| Compound | Space group | System | Theory | Remark | Result |
|---|---|---|---|---|---|
| C₂H₆N₁₀O₂ | P1̄ | at 4.5 gigapascals | DFT-LDA | - | mh* (harmonic average over directions) 2.602 m0 |
| Pd₈Mn | I4/mmm | ferromagnetic (101) planes stacked antiferromagnetically | GGA-PBEsol | - | magnetization M 0.00 μB per atom |
| Ta4VC4 | I4/m | - | GGA-PBEsol | - | DOS near EF (about ±0.2 eV) 0.390 states/eV per atom |
| Cr₃GaN | Cmcm | - | r2SCAN meta-GGA | doubtful | V/N 12.1 Å3/atom |